DFT (PBEsol) run on Nb6Ag3Hg (Amm2) finished: D(E) averaged from about 0.4 eV below to about 0.4 eV above EF = 0.599 states/eV per atom, Voigt–Reuss–Hill shear modulus = 60.83 GPa, Young's modulus (Voigt–Reuss–Hill average) = 162.0 GPa, highest zone-center phonon frequency of the computed cell = 244.1 cm-1, E_mix (ref. Nb₃Ag₂ and Nb₃Hg₂, both I4/mmm) = -18.83 meV/atom, Voigt-Reuss-Hill Poisson ratio ν_VRH = 0.331
r2SCAN+SOC run on rhombohedral BaRh₂Zn(112̄0) surface (R3m, rhombohedral), thickness t = 6.6 Å finished: D(E) averaged from about 0.2 eV below to about 0.2 eV above EF = 0.999 states/eV per atom
rev-vdW-DF2 run on tetragonal ruthenium dioxide (P4₂/mnm, tetragonal), Zr_Ru center, 12.5% Zr-doped finished: D(E) averaged from about 0.4 eV below to about 0.4 eV above EF = 0.637 states/eV per atom
r2SCAN+D3(BJ) run on cubic calcium hexafluorosilicate (Fm3̄m, cubic), neutral V_Ca center, supercell of 32 atoms finished: total magnetic moment per cell = 2 μB, largest on-site spin moment = 0.202 μB
r2SCAN meta-GGA run on tetragonal RhSn₂(1 0 1) surface (I4/mcm, tetragonal), thickness t = 6.4 Å finished: average nearest-neighbor distance = 2.687 angstrom, film thickness (nucleus to nucleus) = 4.891 angstrom, shortest interatomic distance d_min = 2.649 angstrom
r2SCAN meta-GGA run on hexagonal BiKSr (P6₃/mmc, hexagonal) finished: length of lattice vector a = 5.928 angstrom, c lattice constant = 7.325 angstrom, density = 5.001 g/cc, average nearest-neighbor distance = 3.503 angstrom, shortest interatomic distance d_min = 3.423 angstrom
HSE06 hybrid DFT run on tetragonal MoO₆V₂(1 0 0) surface (P4₂/mnm, tetragonal), thickness t = 9.3 Å (remark: doubtful) finished: electron affinity χ = 5.5 eV
DFT-LDA run on cubic K₂PRb(1 1 0) surface (Fm3̄m, cubic), thickness t = 11.2 Å (remark: doubtful: it includes the strain energy of another functional's geometry) finished: surface energy = 0.3 J m⁻²